Computed values

DFT (r2SCAN) predicts that Mn$_2$PtAl (Cmcm) has a largest atom-resolved magnetic moment of 3.74 Bohr magnetons, a magnetic polarization J of 0.00 T, an absolute spin polarisation at the Fermi level of 0.00 % and an energy gain of the FM state over the most stable alternative spin configuration of -69 meV per magnetic atom.
DFT (r2SCAN) gives CuNiO$_3$ (R3c) a largest atom-resolved magnetic moment of 1.42 Bohr magnetons and a magnetic polarization J of 0.25 T.